Within DFT-r2SCAN, Cu$_{2}$RbFrTe$_{2}$ (space group Cm) is found to have a shortest interatomic contact of 2.524 Å.
AgCuIn2Se2Te2 (space group C2) was studied in DFT-HSE06, where its shortest interatomic contact equals 2.487 Å.
Within DFT-r2SCAN, arsenopyrite-type FeAsSe is found to have a shortest interatomic contact of 2.305 Å.
Within DFT-r2SCAN, Au$_{2}$NiLa$_{2}$ (space group C2/m) is found to have a shortest interatomic contact of 2.588 Å.
Within DFT-HSE06, Al$_{2}$Ga$_{3}$N$_{2}$P$_{3}$ (space group Cm) is found to have a shortest interatomic contact of 1.900 Å.
Within DFT-PBEsol, Ni$_{7}$Pt$_{5}$ (space group C2/m) is found to have a shortest interatomic contact of 2.461 Å.
Within DFT-r2SCAN, MnV$_{10}$ (space group C2/m) is found to have a shortest interatomic contact of 2.488 Å.
Ni$_{5}$Ta (space group C2/m) was studied in DFT-r2SCAN, where its shortest interatomic contact equals 2.479 Å.
Within DFT-r2SCAN, TiMoSi4 (space group C2/m) is found to have a shortest interatomic contact of 2.385 Å.
Within DFT-PBEsol, BiSn$_{3}$In (space group P2$_{1}$/m) is found to have a shortest interatomic contact of 3.249 Å.
Sc$_{5}$S$_{2}$ (space group C2/c) was studied in DFT-r2SCAN, where its shortest interatomic contact equals 2.574 Å.
CoRh$_{2}$Se$_{6}$ (space group C2/m) was studied in DFT-PBEsol, where its shortest interatomic contact equals 2.349 Å.
Within DFT-HSE06, AlCdAgTe$_{3}$ (space group Cm) is found to have a shortest interatomic contact of 2.575 Å.
Within DFT-r2SCAN, TiWO$_{4}$ (space group P2$_{1}$) is found to have a shortest interatomic contact of 1.913 Å.
KGeF3 (space group P21/m) was studied in DFT-HSE06, where its shortest interatomic contact equals 1.836 Å.
La$_{6}$C$_{2}$N (space group C2/m) was studied in DFT-PBEsol, where its shortest interatomic contact equals 2.501 Å.
Within DFT-r2SCAN, HgKSe (space group C2/m) is found to have a shortest interatomic contact of 2.738 Å.
Sr2IrGa2 (space group C2/m) was studied in DFT-PBEsol, where its shortest interatomic contact equals 2.505 Å.
In$_{3}$Se$_{2}$S$_{2}$ (space group C2/m) was studied in DFT-r2SCAN, where its shortest interatomic contact equals 2.661 Å.
Fe10Si (space group C2/m) was studied in DFT-r2SCAN, where its shortest interatomic contact equals 2.444 Å.
Fe$_{2}$Ca$_{2}$Ge$_{2}$N (space group C2/m) was studied in DFT-r2SCAN, where its shortest interatomic contact equals 1.721 Å.
Within DFT-r2SCAN, CuTa$_{5}$ (space group C2/m) is found to have a shortest interatomic contact of 2.779 Å.
Within DFT-PBEsol, CoCuBaF$_{6}$ (space group C2) is found to have a shortest interatomic contact of 1.935 Å.
Within DFT-r2SCAN, Nb$_{2}$Ti$_{4}$CN$_{5}$ (space group C2/m) is found to have a shortest interatomic contact of 2.105 Å.